* C-substituted Al3Ta(110) (Al-terminated, one Al → C, site depth 4.0 Å), optimized geometry has C off its nominal site: rev-vdW-DF2 (remark: this method missed its lab check on pure metals) substitution energy of C for Al (C referenced to gas-phase CH4 minus 2 H2, Al to solid Al) 3.10 eV
* zinc-blende InP, sulfur dopant on a phosphorus site: DD-RSH-CAM + a hydrogenic model with r²SCAN's band mass (remark: this method missed its lab check) charge-state transition level (0/1+) referenced to the VBM 1.45 eV, charge-state transition level (0/1+) under the CBM 0.00 eV [experimental value: InP (F-43m): defect level below the conduction band = 7 meV, or 0.007 eV (for S, donor)]
* dissociation step *CH2OH → *CH2 + *OH on the (111) facet of Cu: RPBE//rev-vdW-DF2 (remark: not checked against measurements) ΔE of reaction with adsorbates at infinite separation 0.07 eV
* the reaction Mo(N(CH3)2)4* → Mo(N(CH3)2)3* + N(CH3)2* on Mo(110) precovered with 4.6 H per nm², 1.75 nm² cell: harmonic transition-state theory on RPBE//rev-vdW-DF2 (remark: may be too fast, as any rise to the separated fragments isn't counted) log10(k_f/s⁻¹) at 200 °C 10.8, log10(k_f/s⁻¹) at 300 °C 11.1, log10(k_f/s⁻¹) at 400 °C 11.3, log10 γ (reaction probability per gas-phase collision with the surface, no blocking by the layer, 300 °C) -6.5
* InGaZnO4 (P2/m), N on O's site next to Si on Ga's site, Ga and Zn ordered in rows, charge +1, C1 symmetry: PBEsol at r²SCAN's lattice mean Si–O distance (defect Si to 3 O neighbours) 1.700 Å, N–Si bond length at the defect 1.768 Å
* reaction Al(CH3)3Cl* + TiCpCl2* → Ti(CH3)CpCl2* + Al(CH3)2Cl* on Al-terminated γ-TiAl(110): rev-vdW-DF2 (remark: this method puts whole depositions too far uphill) ΔE of reaction with adsorbates at infinite separation 0.07 eV
* CH3CHNHCH3(ads) → CH3CNHCH3(ads) + H(ads) on the Rh(111) surface: harmonic transition-state theory on r²SCAN+rVV10//rev-vdW-DF2 (remark: the same calculation in rev-vdW-DF2 missed its lab check on barriers; the slab's lower magnetic state isn't used) log10(k_f/s⁻¹) at 200 °C 9.4, log10(k_f/s⁻¹) at 300 °C 10.0, log10(k_f/s⁻¹) at 400 °C 10.4, base-10 logarithm of the per-site reverse rate constant in s⁻¹ at 300 °C and unit coverages 6.6
* Ir(111)-(2×2) with 0.25 ML of O in fcc sites, C atom (bonded to H, 2 C and Ru; one of 7 alike) of intact adsorbed Ru(EtCp)2, surface coverage 0.98 nm⁻²: r²SCAN on r²SCAN+rVV10 geometries (remark: partly dissociated, with a bond stretched by over 18%; the hole is probably overscreened in this small cell) Bader charge on core-ionised C, counting the hole's positive charge -1.25 e, Bader electrons gained by the adsorbate upon core-hole creation (overestimates the charge transfer) 0.51